Calculated properties

Y3MnIn3Ge2 (space group P-62m, #189) was studied in r2SCAN, where its V_zz(In) equals -11.5 ×10²¹ V/m², its asymmetry parameter η of the In EFG tensor equals 0.24, its absolute value of eQV_zz/h at the indium nucleus equals 214 MHz, its highest In NQR frequency equals 35.5 MHz, its V_zz(Ge) equals -9.73 ×10²¹ V/m² and its asymmetry parameter η of the Ge EFG tensor equals 0.00.
ScMgZr2C (space group P4/mmm) was studied in r2SCAN, where its mean interband ε″ (800–2500 nm) equals 18.